With DFT-PBEsol, we obtain for Cl segregant at the O-terminated Cu(111)/SiO2(0001) coincidence interface (SiO2 as α-quartz) (interfacial solute density of one atom per 0.66 nm², 4:1 surface cells in coincidence at 0°, SiO2 side strained by 2.8% and 2.8%) (remark: not checked against measurements; an idealized interface, with no sites tried inside the SiO2) an E_seg,min (from a bulk Cu substitutional site, negative if bound) of -1.96 eV.
With DFT-r2SCAN, we obtain for Si at the Cu(111)/TaN(0001) coincidence interface with Ta-terminated WC-type TaN (substitutional at the most loosely packed Cu site, 0.66 nm² per solute, 4:3 supercell matching, rotation 30°, in-plane strain in TaN of -0.6% and -0.6%) (remark: not checked against measurements; an idealized interface, with no sites tried inside the TaN) an energy of the segregated solute minus that of the solute on a substitutional site in bulk Cu of -0.31 eV.